First-principles data

Q: What does PBE give for tantalum(V) oxide (space group Pmmn) (+1.5% biaxial (100) strain at constant perpendicular cell length)?
A: The hole mass (harmonic mean over directions) is 2.430 m_e, the energy relative to the unstrained cell is 7.670 meV/atom and the mean in-plane stress, positive in tension is 5.846 GPa.

Q: What does PBEsol give for PX-phase lead titanium oxide?
A: The hole mass (harmonic mean over directions) is 1.153 m_e.

Task: estimate the PBEsol result for NaScZn4As4 (space group P2/m).
Answer: mean distance from the As site to its 7 nearest neighbours 2.662 Å

Q: What does r2SCAN give for Ba3WS6 (space group Fm-3m) (at 3 GPa)?
A: The calculated band gap is 0.3 eV.

Task: estimate the PBE result for CdCuW2O8 (space group P2).
Answer: volume 12 Å³ per atom

Q: What does PBEsol give for Sc2In3AlN6 (space group Pmm2) (at 4 GPa)?
A: The mean electron effective mass is 0.15 electron masses.

Q: What does r2SCAN give for Fe6Co5Ni (space group Cmmm) (+1% biaxial strain in the (001) plane)?
A: The net magnetic moment is 2.3 μB per atom.

Task: estimate the GFN1-xTB (tight binding) result for Ga7AlN2As6 (space group R3).
Answer: bulk modulus 63 GPa

Q: What does LDA give for InGaMgO4 (space group R3m) (shear strain of +2.4% between the [1-100] and [0001] directions)?
A: The mean distance to the nearest neighbour is 1.962 Å, the shortest distance from Mg to its first shell of neighbours is 1.954 Å and the longest distance from Mg to its first shell of neighbours is 1.972 Å.

Task: estimate the LDA result for ZrAg5Sn2 (space group Pmm2) ((100) plane strained biaxially by -2%).
Answer: density of states within about 0.2 eV of the Fermi level 0.425 states/eV per atom, energy relative to the unstrained cell 8.644 meV/atom and mean in-plane stress, positive in tension -3.932 GPa

Q: What does PBEsol give for L12 PtFe3 (space group Pm-3m)?
A: The elastic constant C12 is 175.2 GPa, the elastic constant C44 is 104.9 GPa, the largest spin moment on one atom is 2.579 μB, the Poisson's ratio (Hill average) is 0.359, the longitudinal speed of sound in a polycrystal is 4.724 km/s and the transverse speed of sound in a polycrystal is 2.213 km/s.
In the lab, it shows an ordered moment of 2.7 μB (Cu3Au type, for Fe, 4.2 K, atomically ordered).

Task: estimate the PBE result for LuIn2GaO6 (space group R3).
Answer: elastic constant C44 57.78 GPa, Poisson's ratio (Hill average) 0.324, longitudinal speed of sound in a polycrystal 5.571 km/s, transverse speed of sound in a polycrystal 2.843 km/s and elastic Debye temperature 408.0 K

Task: estimate the PBEsol result for K5CuSe3 (space group P-62m) ((0001) plane strained biaxially by -0.75%).
Answer: energy relative to the unstrained cell 0.731 meV/atom and mean in-plane stress, positive in tension -0.406 GPa

Q: What does MEAM (force field) give for MnFeNi6 (space group P4/mmm) ((001) plane strained biaxially by +2%)?
A: The energy relative to the unstrained cell is 6.446 meV/atom and the mean in-plane stress, positive in tension is 4.439 GPa.

Q: What does SevenNet-0 (machine-learned potential) give for PbSrGe2O6 (space group P4/mmm) (lattice parameters set to BaSrGe2O6 values)?
A: The elastic constant C44 is 107.4 GPa.

Task: estimate the GW (G0W0 from PBE) result for HfTiO4 (space group I-4m2).
Answer: calculated band gap 4.0 eV
In experiments on HfTiO4 (orthorhombic, Pbcn), the optical gap is 3.42 eV (film, as deposited, indirect allowed transition, XPS Hf:Ti 0.48:0.52, optical absorption).